Simulation summary

InGaZnO₄ (amorphous, low density, 4.75 g/cm³), O atom (bonded to 1 In, 1 Ga and 1 Zn; 3.34 Å from the defect) at interstitial H (charge +1; as a hydroxyl; nearest metals Zn at 2.6 Å, Zn at 2.6 Å and In at 3.1 Å)
functional: LAK on r2SCAN geometries
remark: such values missed their lab check; a learned potential made the glass
¹⁷O C_Q: 3.83 MHz

HCOOH adsorbed on an amorphous SiO₂ surface carrying 4.1 F per nm², molecularly adsorbed at 0.69 per nm²
functional: HSE06-D3//r2SCAN+rVV10
remark: not checked against measurements; one small patch, and a learned potential made the glass; the surface is metastable, as it has a lower form
adsorption energy, negative when adsorption is favourable: -0.40 eV